First-principles data

formula, symmetry, system, functional, lowest optical phonon at the zone centre (negative if imaginary) [cm⁻¹], mean electronic relative permittivity, long-wavelength refractive index (mean over directions)
SrZnOTe, No. 186, "under biaxial strain of +1.5% in the (10-10) plane, other dimensions fixed", GGA-PBEsol, 35.35, 6.163, 2.483